{"compound": "ordered ScVAl0.5Ga0.5As", "space_group": "#4", "system": "2 + 2 superlattice", "method": "GGA-PBEsol", "density [g/cm³]": 5.619, "mean distance to the nearest neighbour [Å]": 2.555, "lattice constant a [Å]": 6.702, "lattice constant b [Å]": 5.169, "lattice constant c [Å]": 7.479, "β of the conventional cell [°]": 90.00}
{"compound": "ordered In0.5Al0.25Ga0.25P0.5As0.5", "space_group": "#1", "system": "2 + 2 superlattice", "method": "GGA-PBE", "density [g/cm³]": 4.466, "mean distance to the nearest neighbour [Å]": 2.467, "lattice constant a [Å]": 7.157, "lattice constant b [Å]": 7.168, "lattice constant c [Å]": 8.268, "mean distance from Ga to its 4 nearest neighbours [Å]": 2.487}
{"compound": "ZrTiMo2N4", "space_group": "Pmm2", "system": "1 + 1 superlattice", "method": "DFT-LDA", "density [g/cm³]": 8.054, "mean distance to the nearest neighbour [Å]": 2.129, "lattice constant a [Å]": 2.918, "lattice constant b [Å]": 5.427, "lattice constant c [Å]": 5.039, "mean distance from Ti to its 6 nearest neighbours [Å]": 2.175}
{"compound": "Fe-Co-Ni-Pt compound Fe4CoNiPt2", "space_group": "#47", "system": "2 + 2 superlattice", "method": "GGA-PBEsol", "density [g/cm³]": 12.48, "mean distance to the nearest neighbour [Å]": 2.487, "lattice constant a [Å]": 2.617, "lattice constant b [Å]": 3.584, "lattice constant c [Å]": 20.74, "mean distance from Co to its 12 nearest neighbours [Å]": 2.554}
{"compound": "ordered Sc0.5Al0.25Ga0.25N", "space_group": "#156", "system": "3 + 3 superlattice", "method": "GGA-PBEsol", "density [g/cm³]": 4.021, "mean distance to the nearest neighbour [Å]": 1.962, "lattice constant a [Å]": 3.342, "lattice constant c [Å]": 31.07, "mean distance from Al to its 4 nearest neighbours [Å]": 1.961, "mean distance from Ga to its 4 nearest neighbours [Å]": 1.990}
{"compound": "ordered In0.25Ga0.25Al0.5As0.25P0.5Sb0.25", "space_group": "#6", "system": "1 + 1 superlattice", "method": "GGA-PBEsol", "density [g/cm³]": 4.258, "mean distance to the nearest neighbour [Å]": 2.450, "lattice constant a [Å]": 7.063, "lattice constant b [Å]": 4.090, "lattice constant c [Å]": 7.109, "β of the conventional cell [°]": 109.2}
{"compound": "Fe-Co-Ag-Au compound Fe4Co2AgAu", "space_group": "#47", "system": "1 + 1 superlattice", "method": "GGA-PBE", "density [g/cm³]": 10.10, "mean distance to the nearest neighbour [Å]": 2.478, "lattice constant a [Å]": 2.752, "lattice constant b [Å]": 3.475, "lattice constant c [Å]": 11.10, "mean distance from Ag to its 12 nearest neighbours [Å]": 2.753}
{"compound": "Sc4AlGaN6", "space_group": "Pmmm", "system": "1 + 1 superlattice", "method": "GGA-PBE", "density [g/cm³]": 4.612, "mean distance to the nearest neighbour [Å]": 2.167, "lattice constant a [Å]": 3.114, "lattice constant b [Å]": 4.491, "lattice constant c [Å]": 9.283, "mean distance from Ga to its 6 nearest neighbours [Å]": 2.194}
{"compound": "ordered In0.5Ga0.5Sb0.75As0.25", "space_group": "#8", "system": "1 + 1 superlattice", "method": "GGA-PBE", "density [g/cm³]": 5.329, "mean distance to the nearest neighbour [Å]": 2.650, "lattice constant a [Å]": 16.57, "lattice constant b [Å]": 4.464, "lattice constant c [Å]": 7.697, "β of the conventional cell [°]": 117.6}
{"compound": "Mn-Fe-Co-Ni compound MnFeCoNi2", "space_group": "#6", "system": "1 + 1 superlattice", "method": "GGA-PBE", "density [g/cm³]": 8.240, "mean distance to the nearest neighbour [Å]": 2.472, "lattice constant a [Å]": 6.245, "lattice constant b [Å]": 2.589, "lattice constant c [Å]": 7.384, "β of the conventional cell [°]": 104.2}
{"compound": "CdAlGaS4 (cadmium aluminum gallium sulfide)", "space_group": "#82", "system": "1 + 1 superlattice", "method": "GGA-PBE", "density [g/cm³]": 3.424, "mean distance to the nearest neighbour [Å]": 2.322, "lattice constant a [Å]": 5.647, "lattice constant c [Å]": 10.26, "mean distance from Ga to its 4 nearest neighbours [Å]": 2.312, "mean distance from Al to its 4 nearest neighbours [Å]": 2.274}
{"compound": "ordered Ba0.5Sr0.5TiO3", "space_group": "#99", "system": "1 + 1 superlattice", "method": "GGA-PBE", "density [g/cm³]": 5.382, "mean distance to the nearest neighbour [Å]": 2.084, "lattice constant a [Å]": 3.968, "lattice constant c [Å]": 8.165, "mean distance from Ba to its 12 nearest neighbours [Å]": 2.870, "mean distance from Sr to its 12 nearest neighbours [Å]": 2.802}
{"compound": "MoO3", "space_group": "P4/nmm", "method": "GGA-PBEsol", "density [g/cm³]": 4.271, "mean distance to the nearest neighbour [Å]": 1.800, "lattice constant a [Å]": 5.260, "lattice constant c [Å]": 4.045, "mean distance from Mo to its 6 nearest neighbours [Å]": 1.933, "measured": "MoO3 (rhombic, Pnma): density = 4.7 g/cm³"}
{"compound": "Ag-Ir compound AgIr", "space_group": "#123", "system": "1 + 1 superlattice", "method": "GGA-PBE", "density [g/cm³]": 15.50, "mean distance to the nearest neighbour [Å]": 2.693, "lattice constant a [Å]": 2.693, "lattice constant c [Å]": 4.434, "mean distance from Ir to its 12 nearest neighbours [Å]": 2.846, "mean distance from Ag to its 12 nearest neighbours [Å]": 2.846}
{"compound": "GaAlAsP", "space_group": "R3m", "system": "2 + 2 superlattice", "method": "GGA-PBE", "density [g/cm³]": 3.786, "mean distance to the nearest neighbour [Å]": 2.419, "lattice constant a [Å]": 3.976, "lattice constant c [Å]": 38.94, "mean distance from As to its 4 nearest neighbours [Å]": 2.461, "mean distance from P to its 4 nearest neighbours [Å]": 2.409}
{"compound": "TiSnS2TeSe", "space_group": "P3m1", "system": "2 + 2 superlattice", "method": "PBE+D3(BJ)", "density [g/cm³]": 5.286, "mean distance to the nearest neighbour [Å]": 2.588, "lattice constant a [Å]": 3.631, "lattice constant c [Å]": 24.06, "mean distance from Se to its 3 nearest neighbours [Å]": 2.633, "mean distance from Te to its 3 nearest neighbours [Å]": 2.871}
{"compound": "PtPdTe4 (platinum palladium telluride)", "space_group": "#10", "method": "GGA-PBEsol", "density [g/cm³]": 9.330, "mean distance to the nearest neighbour [Å]": 2.688, "lattice constant a [Å]": 5.109, "lattice constant b [Å]": 4.042, "lattice constant c [Å]": 6.999, "β of the conventional cell [°]": 90.22}
{"compound": "Hf-Zr-Al-Sn compound Hf3Zr3AlSn", "space_group": "#146", "system": "1 + 1 superlattice", "method": "r²SCAN", "density [g/cm³]": 9.252, "mean distance to the nearest neighbour [Å]": 2.832, "lattice constant a [Å]": 7.856, "lattice constant c [Å]": 9.619, "mean distance from Zr to its 14 nearest neighbours [Å]": 3.229, "mean distance from Hf to its 14 nearest neighbours [Å]": 3.227}
{"compound": "ordered Zn0.5Cd0.5S", "space_group": "#59", "system": "2 + 2 superlattice", "method": "r²SCAN", "density [g/cm³]": 5.486, "mean distance to the nearest neighbour [Å]": 2.551, "lattice constant a [Å]": 3.686, "lattice constant b [Å]": 5.316, "lattice constant c [Å]": 7.474, "mean distance from Cd to its 6 nearest neighbours [Å]": 2.703}
{"compound": "ordered Si0.5Ge0.5", "space_group": "#51", "system": "4 + 4 superlattice", "method": "GGA-PBEsol", "density [g/cm³]": 3.927, "mean distance to the nearest neighbour [Å]": 2.392, "lattice constant a [Å]": 3.926, "lattice constant b [Å]": 3.923, "lattice constant c [Å]": 11.06, "mean distance from Si to its 4 nearest neighbours [Å]": 2.377}
{"compound": "ordered Hf0.5Zr0.5Se0.5S0.5Te", "space_group": "#6", "system": "2 + 2 superlattice", "method": "PBE+D3(BJ)", "density [g/cm³]": 6.810, "mean distance to the nearest neighbour [Å]": 2.689, "lattice constant a [Å]": 6.527, "lattice constant b [Å]": 3.771, "lattice constant c [Å]": 25.20, "β of the conventional cell [°]": 90.03}
{"compound": "Ni6FePt", "space_group": "Fm-3m", "system": "1 + 1 superlattice", "method": "GGA-PBE", "density [g/cm³]": 10.69, "mean distance to the nearest neighbour [Å]": 2.549, "lattice constant a [Å]": 7.209, "mean distance from Fe to its 12 nearest neighbours [Å]": 2.549, "mean distance from Pt to its 12 nearest neighbours [Å]": 2.549}
{"compound": "Ru4CuNi", "space_group": "P-3m1", "system": "2 + 2 superlattice", "method": "GGA-PBEsol", "density [g/cm³]": 11.40, "mean distance to the nearest neighbour [Å]": 2.591, "lattice constant a [Å]": 2.642, "lattice constant c [Å]": 25.38, "mean distance from Ni to its 12 nearest neighbours [Å]": 2.618, "mean distance from Cu to its 12 nearest neighbours [Å]": 2.646}
{"compound": "VSnSe2S2", "space_group": "#10", "system": "2 + 2 superlattice", "method": "PBE+D3(BJ)", "density [g/cm³]": 5.188, "mean distance to the nearest neighbour [Å]": 2.475, "lattice constant a [Å]": 6.450, "lattice constant b [Å]": 3.483, "lattice constant c [Å]": 11.16, "β of the conventional cell [°]": 91.44}